amorphous 4:2:3 indium-gallium-zinc oxide, O atom (bonded to 3 In; 2.69 Å from the defect) at interstitial H (charge -1; as a hydroxyl; nearest metals In at 2.6 Å, In at 2.8 Å, Zn at 2.8 Å, In at 2.9 Å and Zn at 3.0 Å); r²SCAN (remark: such values missed their lab check; a learned potential made the glass; it may ionize in a larger cell; metals trap two of the electrons, and in HSE06 such forms are almost never as stable as charge +1); C_Q(¹⁷O) 5.15 MHz; quadrupolar asymmetry parameter ηQ 0.34
asymmetric 85° grain boundary (3 2 -5)/(-2 1 -13) in D023 Al3Zr; PBEsol + Landauer transport (remark: the same calculation in r2SCAN missed its lab check on pure metals' clean boundaries; a form of nearly equal energy has another resistance); specific resistance (resistance × area) 2.92 fΩ m²; average probability that an electron coming from the (3 2 -5) grain is reflected 57.5 %; average probability that an electron coming from the (-2 1 -13) grain is reflected 48.1 %; Landauer conductance per unit area 0.1812 ×10¹⁵ S/m²